Computed values

CoTi in R-3m
functional: LDA
DOS within ~0.4 eV of EF: 1.145 states/eV per atom

orthorhombic Mo2C, tungsten substitutional on molybdenum, 12.5% W substitution
functional: WC
DOS within ~0.4 eV of EF: 0.540 states/eV per atom

Ti2CN in R-3m
functional: PBEsol
DOS within ~0.4 eV of EF: 0.317 states/eV per atom

Mo3W2NbC6 in P3m1, boron substitutional on carbon (site 2 of 6), 16.7% B substitution
functional: LDA
DOS within ~0.4 eV of EF: 0.373 states/eV per atom

NbSi6C7 in R3m
functional: r2SCAN
DOS within ~0.4 eV of EF: 0.161 states/eV per atom

W4MoN5 in Amm2, Zr substituting for W (site 3 of 4), 25% Zr
functional: r2SCAN
DOS within ~0.4 eV of EF: 0.406 states/eV per atom

Al3Pd4Ge in R3, antimony substitutional on germanium, 1 out of 4
functional: PBEsol
remark: doubtful
DOS within ~0.4 eV of EF: 0.264 states/eV per atom

NbTa2C3 in P-6m2, boron substitutional on carbon (next to 2 Nb and 3 Ta), 1 out of 18
functional: PBEsol
DOS within ~0.4 eV of EF: 0.410 states/eV per atom

WTiN2 in P-6m2
functional: PBE
DOS within ~0.4 eV of EF: 0.234 states/eV per atom

Ga2Li2SiGe in P-4m2
functional: PBEsol
DOS within ~0.4 eV of EF: 0.062 states/eV per atom

TaS2, freestanding sheet
functional: PBEsol
DOS within ~0.4 eV of EF: 0.615 states/eV per atom

MoNbS2Se2 in P-6m2, indium substitutional on niobium, 1 out of 4
functional: r²SCAN+rVV10
DOS within ~0.4 eV of EF: 0.273 states/eV per atom

NbFeBa2O6 in P4/mmm
functional: PBEsol
remark: not the ground state
DOS within ~0.4 eV of EF: 0.233 states/eV per atom
spin polarization near EF: -36.78 %
modulus of rigidity (Hill average): 87.56 GPa
E_Hill: 216.0 GPa
C11: 305.9 GPa
C12: 87.02 GPa

EuTe in I4/mmm, with -2% equibiaxial strain applied parallel to (001)
functional: PBE
remark: doubtful
DOS within ~0.4 eV of EF: 0.866 states/eV per atom
spin polarization near EF: 82.01 %

NiCoSi2 in Pmm2
functional: LDA
DOS within ~0.4 eV of EF: 0.410 states/eV per atom
spin polarization near EF: -15.02 %
largest local magnetic moment (spin contribution): 0.252 μB

SnGe6C in P3m1, neutral germanium-site vacancy (site 4 of 6), calculated in a cell of 32 atoms
functional: GFN1-xTB (tight binding)
DOS within ~0.4 eV of EF: 0.277 states/eV per atom

Ta3CN2 in P-6m2, neutral nitrogen-site vacancy, calculated in a cell of 24 atoms
functional: PBE
DOS within ~0.4 eV of EF: 0.361 states/eV per atom

ScNi3 in Pm-3m, Co substituting for Ni, 16.7% Co
functional: PBEsol
DOS within ~0.4 eV of EF: 1.018 states/eV per atom
spin polarization near EF: -45.02 %
net magnetic moment of the simulation cell (spin only): 2.058 μB
largest local magnetic moment (spin contribution): 1.099 μB

NbTa5N3 in Cm
functional: LAK
DOS within ~0.4 eV of EF: 0.333 states/eV per atom

Pd3Sb4 in C2/m
functional: WC
DOS within ~0.4 eV of EF: 0.447 states/eV per atom

TiHf4N5 in C2/m
functional: SCAN
DOS within ~0.4 eV of EF: 0.337 states/eV per atom

WNbS4 in P-6m2, chlorine substitutional on sulfur (next to 3 W), 6.25% Cl-doped, under +3% (0001) epitaxial strain
functional: GFN1-xTB (tight binding)
DOS within ~0.4 eV of EF: 0.526 states/eV per atom

FeCo7 in P4/mmm, Au substituting for Co (site 2 of 4), 14.3% Au
functional: rSCAN
DOS within ~0.4 eV of EF: 0.806 states/eV per atom
spin polarization near EF: -69.08 %
net magnetic moment of the simulation cell (spin only): 13.54 μB
largest local magnetic moment (spin contribution): 2.758 μB

NbTaTiC3 in I4mm, zirconium substitutional on tantalum, 1 out of 5
functional: LDA
DOS within ~0.4 eV of EF: 0.316 states/eV per atom